DFT results

Compound	Space group	System	Theory	Result
AgTi<sub>2</sub>	I4/mmm, tetragonal	Ta<sub>Ag</sub> defect, 1 out of 9	DFT (r2SCAN)	lattice constant a 2.955 Å; lattice constant c 11.76 Å; mean distance from the doped site to its 12 nearest neighbours 2.914 Å; change in volume per atom 0.240 %
Pt<sub>2</sub>Si<sub>3</sub>	P6<sub>3</sub>/mmc, hexagonal	Fe<sub>Si</sub> defect (6-fold site), with 4.17% iron	DFT (r2SCAN)	lattice constant a 3.906 Å; lattice constant c 12.04 Å; mean distance from the doped site to its 6 nearest neighbours 2.676 Å; change in volume per atom 0.062 %
kesterite ZnCu<sub>2</sub>GeTe<sub>4</sub>	-	In<sub>Zn</sub> defect, 1 out of 4	DFT (r2SCAN)	lattice constant a 6.080 Å; lattice constant c 12.05 Å; mean distance from the doped site to its 4 nearest neighbours 2.805 Å; change in volume per atom 2.435 %
Zr4ZnGaC2	P-6m2	-	DFT (r2SCAN)	lattice constant a 3.323 Å; lattice constant c 14.26 Å